1. PtTa2Te5Se in Cm: optPBE-vdW (remark: doubtful: it includes the strain energy of another functional's geometry) formation energy -0.35 eV atom⁻¹
2. Au4In3Sb in Pmm2, mercury substitutional on gold (next to 2 Au, 3 In and 4 Sb), 25% Hg-doped: DFT-LDA near-Fermi-level density of states (DOS, window half-width ≈ 0.4 eV) 0.382 states/eV per atom
3. BaIrPtGa2 in P4/nmm, neutral antisite platinum on the iridium sublattice, supercell of 30 atoms: r2SCAN+SOC near-Fermi-level density of states (DOS, window half-width ≈ 0.4 eV) 0.427 states/eV per atom
4. Pd3AgCu2 in P-3m1, neutral antisite palladium on the silver sublattice, supercell of 54 atoms: r²SCAN near-Fermi-level density of states (DOS, window half-width ≈ 0.4 eV) 0.518 states/eV per atom
5. TiI2O7 in Cmc21, neutral iodine interstitial, supercell of 40 atoms: r²SCAN (remark: doubtful: the cell's symmetry or starting geometry may have kept it from a lower structure) theoretical energy of the lowest unoccupied state relative to the highest occupied state 0.000 eV
6. CaCu2P2 in P4/nmm, (100) surface, 4.0 Å film: r²SCAN surface formation energy 0.79 J/m^2
7. tetragonal Sr2FeReO6, (100) facet, 11.0 Å thick film: GGA-PBEsol (remark: doubtful) magnetization M 0.30 μ_B/atom
8. Ruddlesden–Popper Sr3Ti2O7, antimony substitutional on titanium, 1-in-8 replacement: ωB97X (remark: doubtful: the run may have ended in a false, metastable or unconverged electronic or spin state) theoretical largest spacing between adjacent energy levels near the Fermi level 6.004 eV, cell spin magnetic moment 0.000 Bohr magnetons, largest atomic spin magnetic moment 0.000 Bohr magnetons; vs experiment: undoped Sr3Ti2O7 (layered perovskite, I4/mmm): band gap 3.2 eV
9. cubic CsCdCl3 in Pm-3m, neutral cadmium vacancy defect, supercell of 40 atoms: r²SCAN average outward breathing displacement of the defect's nearest neighbours 0.158 Å, maximum displacement of a host atom from its unrelaxed position 0.158 Å
10. GaAl2Sb3 in P2, zinc substitutional on gallium, 1-in-4 replacement: HSE theoretical largest spacing between adjacent energy levels near the Fermi level 1.157 eV, theoretical energy of the lowest unoccupied state relative to the highest occupied state 0.000 eV
11. Nb3CN2 in Immm, (001) surface, 9.4 Å film: r²SCAN surface formation energy 1.97 J/m^2
12. MoCoGe4 in Pmc21: HSEsol near-Fermi-level density of states (DOS, window half-width ≈ 0.4 eV) 0.271 states/eV per atom
13. BaAl2O4 in C2: rigid-ion Morse (force field) (remark: doubtful: the cell is unstable against strain in DFT) incompressibility 86 GPa
14. TiNbSb in P4/nmm, (001) facet, 17.6 Å thick film: HSE near-Fermi-level density of states (DOS, window half-width ≈ 0.2 eV) 0.532 states/eV per atom
15. TlCdSb, (010)-oriented slab, thickness ≈ 10 Å, In substituted for the outermost Tl: vdW-DF-C09 IP 4.07 eV
16. Ti6CoCu in I4/mmm, (100) facet, 8.4 Å thick film: GGA-PBEsol work function Φ 4.02 eV